PbCdSTe [R3m], (11-20) surface, 8.4 Å film by AM05 (remark: doubtful: it includes the strain energy of another functional's geometry) => surface formation energy 0.25 J/m2
KLi2VO4 [I-42m] by PBEsol+U => conduction-band effective mass 4.65 m0
PdZrSb2 (100) surface [P4/nmm, #129], 6.3 Å film by HSE06 (remark: doubtful) => electronic DOS in a window of about ±0.2 eV centered on the Fermi energy 0.404 states/eV per atom
Hf3ZrN4O2 [Amm2] by PBEsol (remark: doubtful: it relaxed to a cell whose proportions differ from the given one's by over 8%) => average volume per atom 17.1 Å^3/atom
MnWN2 [P6_3/mmc, #194], neutral point defect V(W), 32-atom cell by PBEsol (remark: doubtful) => total spin moment m_s of the cell 19.06 Bohr magnetons
CaPt4Al6 [P-6m2], neutral Al-on-Ca antisite, 66-atom cell by r2SCAN+SOC => electronic DOS in a window of about ±0.4 eV centered on the Fermi energy 0.345 states/eV per atom
Nb3Ru4Al [P4/mmm] by HISS => calculated bandgap 0.00 eV
TiN3Cl3 [P-1, #2], neutral point defect V(Cl) (site 2 of 3), 28-atom cell, from the pure elements by LDA (remark: doubtful: it includes the strain energy of another functional's geometry) => ΔE_f 2.95 eV
MoRu3Si2 (101) surface [P4/mmm, #123], 11.0 Å film by MS1 (remark: doubtful: it includes the strain energy of another functional's geometry) => surface formation energy 3.00 J/m2
Pt5Al3 [Pbam], Tl substituting for Al (next to 2 Al and 10 Pt), 1 in 12 by HISS => electronic DOS in a window of about ±0.4 eV centered on the Fermi energy 0.214 states/eV per atom
ordered In0.5Ga0.5P (11-20) surface [P3m1, #156], 6.0 Å film by PBEsol => surface formation energy 0.68 J/m2
Cr2NbMoN4 (11-20) surface [P3m1, #156], 7.0 Å film by HSE06 (remark: doubtful: it includes the strain energy of another functional's geometry) => surface formation energy 2.57 J/m2
Ti2ZnN, (10-10) film, about 13 Å thick, with Zr for the outermost Ti by HSE06 => calculated bandgap 0.00 eV
CuPtSb (110) surface [F-43m, #216], 12.9 Å film by r2SCAN => E_vac − E_F 4.80 eV
Nb3Cr [Fm-3m] by HSE06 => calculated bandgap 0.00 eV
Y4Ni2InSn4 [P-1, #2], neutral point defect In(i), 33-atom cell by vdW-DF-cx => electronic DOS in a window of about ±0.4 eV centered on the Fermi energy 0.527 states/eV per atom
Sc4FeRh3 (100) surface [I4/mmm, #139], 6.7 Å film by PBEsol => surface formation energy 1.95 J/m2
SrAgP [P63/mmc], Sb substituting for P, 1 in 8 by HSE06 => calculated width of the largest electronic gap close to E_F 0.803 eV, calculated energy gap between occupied and unoccupied states 0.803 eV
In3Al2PSb4 [R3m, #160] by HSE06 => calculated minimum direct energy gap 0.242 eV
Co4Pt3 (101) surface [I4/mmm, #139], 7.9 Å film by r2SCAN => calculated bandgap 0.00 eV
gamma-Nb4N3, point defect Pb(Nb) (5-fold site), 5% Pb by PBEsol => cell parameter a 4.401 Å, c-axis lattice parameter 8.599 Å, average of the 5 shortest interatomic distances from the doping site 2.473 Å, ΔV/V (per-atom volumes) 1.985 %
CdHg2S2Se [Cmc2_1, #36] by PET-MAD-S 1.6 (machine-learned potential) => average volume per atom 27.0 Å^3/atom
Rh2NiAl4 [R-3m], (0001) surface, 13.3 Å film by r2SCAN => surface formation energy 1.63 J/m2
Hf2ZrTi5N8 [R3m, #160] by LDA (remark: doubtful: it includes the strain energy of another functional's geometry) => formation energy -2.14 eV atom⁻¹
rhombohedral BiAlO3 [R3c, #161] by GW (G₀W₀@r2SCAN) => calculated width of the largest electronic gap close to E_F 3.973 eV, calculated energy gap between occupied and unoccupied states 3.973 eV
MgLaCoAl2 [P4/mmm, #123], neutral point defect V(Al), 30-atom cell, from the pure elements by revTPSS (remark: doubtful: it includes the strain energy of another functional's geometry) => ΔE_f 2.96 eV
La2Zn5Al3 [P-4m2, #115], neutral point defect V(La), 40-atom cell by LDA => electronic DOS in a window of about ±0.4 eV centered on the Fermi energy 0.447 states/eV per atom
LuMn4Al8 [C2/m] by SCAN+rVV10 => electronic DOS in a window of about ±0.4 eV centered on the Fermi energy 0.566 states/eV per atom
InAlPAs [Pmm2, #25], neutral point defect As(Al) (next to 4 As), 32-atom cell by WC => calculated energy gap between occupied and unoccupied states 0.171 eV
HfTi2NbN4 [P4mm, #99], point defect As(N) (next to 1 Hf, 4 Nb and 1 Ti), 1 in 16 by r2SCAN (remark: doubtful) => substitution energy E_sub 4.07 eV
SrPdZnGe2 (100) surface [I-4m2, #119], 8.5 Å film by HSE06 (remark: doubtful: it includes the strain energy of another functional's geometry) => surface formation energy 0.98 J/m2
Ti3RuPd4 (110) surface [P4/mmm, #123], 11.2 Å film by optB88-vdW => electronic DOS in a window of about ±0.2 eV centered on the Fermi energy 0.747 states/eV per atom